Simulation summary

With DD-RSH-CAM, we obtain for fluorine at the oxygen position (F_{O}) in clinocervantite (antimony tetroxide) (Wyckoff position 8f (0.19, 0.45, 0.68)) a (+/-) CTL above the VBM of 3.41 eV and a (+/-) CTL below the CBM of 0.83 eV.

In experiments on Ge (Fd-3m), the defect level below the conduction band is 0.01 eV (for P, donor). In experiments on Ge (diamond, Fd-3m), the defect level below the conduction band is 0.012 eV (for P, donor). Calculations on P on Ge's site in hexagonal-diamond Ge (space group P63/mmc) with hybrid DFT (HSE06) (remark: further charges may be stable) yield a (+/0) CTL above the VBM of 0.39 eV and a (+/0) CTL below the CBM of 0.00 eV.

With hybrid DFT (HSE06), we obtain for Al on Hf's site in Er2HfS5 (space group Pnma) (remark: 4f levels left out) a (+/-) CTL above the VBM of 0.84 eV and a (+/-) CTL below the CBM of 1.24 eV.

With DD-RSH-CAM, we obtain for bromine at the selenium position (Br_{Se}) in OsSbSe (space group P2₁/c) a (+/0) CTL above the VBM of 0.90 eV, a (+/0) CTL below the CBM of 0.72 eV, a (0/-) CTL above the VBM of 1.06 eV and a (0/-) CTL below the CBM of 0.57 eV.